First-principles data

When a free-standing 0.43 nm thick (111) film of IrAl (space group Pm-3m) (5 atomic layers, both faces Al-terminated) is calculated with RPBE on rescaled r2SCAN geometries (remark: not checked against measurements), the per-atom excess energy E_exc vs. bulk (0 K, extra atoms vs. Al metal) is 0.561 eV per atom and the surface energy per nominal area at 0 K (excess atoms referenced to Al metal) is 1.41 J/m².
When a free-standing [0001] nanowire (d = 0.64 nm) of Ru (space group P6_3/mmc, hexagonal) (10 atoms/cell) is calculated with RPBE on rescaled r2SCAN geometries (remark: not checked against measurements), the E − E_bulk per atom at 0 K is 1.658 eV per atom and the effective surface energy γ_eff at 0 K (excess energy per nominal area) is 3.06 J/m².
When a free-standing [110] nanowire (d = 0.76 nm) of Al (space group Fm-3m, cubic) (8 atoms/cell) is calculated with RPBE on rescaled r2SCAN geometries (remark: not checked against measurements), the E − E_bulk per atom at 0 K is 0.489 eV per atom and the effective surface energy γ_eff at 0 K (excess energy per nominal area) is 0.90 J/m².
When a free-standing 1.91 nm thick (100) film of TiN (space group Fm-3m) (9 atomic layers) is calculated with r2SCAN (remark: not checked against measurements), the E − E_bulk per atom at 0 K is 0.092 eV per atom and the effective surface energy γ_eff at 0 K (excess energy per nominal area) is 1.47 J/m².